DFT results

NbCoAl (Amm2, no. 38), neutral missing cobalt atom (VCo) (site 1 of 3), 36-atom supercell / HSE06 / N(E) within ~0.4 eV of EF 0.625 states/eV per atom
BaVO2H (P4/mmm, no. 123) / rMS-RPBEl / N(E) within ~0.4 eV of EF 0.270 states/eV per atom / spin polarisation near the Fermi level 99.70 % / maximum atom-resolved spin moment 1.838 μ_B
Bi2Te3-type In2Te3, cadmium at the indium position (CdIn), 1/14 substitution / rVV10 / N(E) within ~0.4 eV of EF 0.438 states/eV per atom
FeIr7 (Fm-3m, no. 225) / GGA-PBEsol / N(E) within ~0.4 eV of EF 0.955 states/eV per atom / maximum atom-resolved spin moment 2.655 μ_B